Calculated properties

r2SCAN+rVV10 predicts that a 5-atom Rh cluster on bare α-Al2O3(0001) (unreacted with the surface) (remark: this method missed its lab check; the flat form isn't level) has an energy of the heaped or upright form less the flat-lying form of 0.37 eV. PBEsol predicts that Rh_5 cluster on the clean m-HfO2(-111) surface (unreacted with the surface) (remark: the same calculation in r2SCAN+rVV10 missed its lab check) has an energy of the heaped or upright form less the flat-lying form of -1.47 eV. PBEsol predicts that cobalt cluster (n = 5) on a graphene support (unreacted with the surface) (remark: the same calculation in r2SCAN+rVV10 missed its lab check) has an energy of the heaped or upright form less the flat-lying form of -0.85 eV. r2SCAN+rVV10 predicts that a cluster of 5 Zn atoms on the bare AlN(10-10) surface (unreacted with the surface) (remark: this method missed its lab check) has an energy of the heaped or upright form less the flat-lying form of 0.71 eV. PBEsol gives adsorbed Ni cluster of size n = 6 on Rh(111) (unreacted with the surface) (remark: the same calculation in r2SCAN+rVV10 missed its lab check; the program warned about an electronic state) an energy of the heaped or upright form less the flat-lying form of 1.13 eV. HSE06+D3(BJ)//r2SCAN+rVV10 predicts that a 2-atom tungsten cluster supported on monolayer HfS2 in the 1T phase (unreacted with the surface) (remark: the same calculation in r2SCAN+rVV10 missed its lab check; rests on an intact structure that is metastable against reacting with the surface; the program warned about an electronic state) has an energy of the heaped or upright form less the flat-lying form of 0.72 eV. r2SCAN+rVV10 predicts that adsorbed Mo cluster of size n = 5 on Co(0001) (unreacted with the surface) (remark: this method missed its lab check; rests on an intact structure that is metastable against reacting with the surface) has an energy of the heaped or upright form less the flat-lying form of 0.50 eV. RPBE predicts that adsorbed Mn cluster of size n = 5 on Cu(111) (unreacted with the surface) (remark: the same calculation in r2SCAN+rVV10 missed its lab check) has an energy of the heaped or upright form less the flat-lying form of 0.42 eV. r2SCAN+rVV10 gives Cu_6 cluster on the clean Ti-terminated TiN(111) surface (unreacted with the surface) (remark: this method missed its lab check; a larger cell may hold a lower, longer shape; the slab's magnetism may be an artefact) an energy of the heaped or upright form less the flat-lying form of 1.13 eV. RPBE predicts that a 5-atom Ag cluster on bare cubic TaN(100), distorted (unreacted with the surface) (remark: the same calculation in r2SCAN+rVV10 missed its lab check; a larger cell may hold a lower, longer shape; a soft, vacancy-free slab, unlike the real crystal) has an energy of the heaped or upright form less the flat-lying form of 0.20 eV. rev-vdW-DF2 gives a 3-atom Rh cluster on monolayer h-BN (unreacted with the surface) (remark: the same calculation in r2SCAN+rVV10 missed its lab check) an energy of the heaped or upright form less the flat-lying form of -0.33 eV. RPBE gives a 4-atom Ti cluster on Al(111) (unreacted with the surface) (remark: the same calculation in r2SCAN+rVV10 missed its lab check) an energy of the heaped or upright form less the flat-lying form of 0.83 eV. PBEsol gives Ni_6/β-Mo2N(001) (bare surface) (unreacted with the surface) (remark: the same calculation in r2SCAN+rVV10 missed its lab check) an energy of the heaped or upright form less the flat-lying form of 1.08 eV. rev-vdW-DF2 predicts that a cluster of 3 In atoms on the bare MgO(100) surface (unreacted with the surface) (remark: the same calculation in r2SCAN+rVV10 missed its lab check) has an energy of the heaped or upright form less the flat-lying form of 0.28 eV. r2SCAN+rVV10 gives Cu_6 cluster on low-cristobalite SiO2(101) with 4.9 single silanol groups per square nanometre (unreacted with the surface) (remark: this method missed its lab check; the flat form isn't level) an energy of the heaped or upright form less the flat-lying form of -0.37 eV. r2SCAN+rVV10 gives rhodium cluster (n = 6) on a monolayer MoSe2 support (unreacted with the surface) (remark: this method missed its lab check; the flat form isn't level) an energy of the heaped or upright form less the flat-lying form of -0.97 eV.